First-principles data

When pyrochlore Ir₂Bi₂O₇ is calculated with DFT (PBEsol), the modulus of elasticity in shear is 88 GPa and the Young's modulus E is 231 GPa.
When InGaAsP in R3m is calculated with the study of doping limits (r²SCAN, against HSE06's band edges), the n-type dopability limit below the conduction-band minimum (CBM) is -0.71 eV, the p-type dopability limit above the valence band edge is -0.72 eV and the lower of the two doping limits, each measured into the gap from its band edge is -0.72 eV.